{"formula": "Ni4Pt4Mn3", "sg": "No. 71", "xc": "PBEsol", "remark": "not the ground state", "volume [Å³/atom]": 13}
{"formula": "L21 AlNi2V", "xc": "MS2", "volume [Å³/atom]": 12}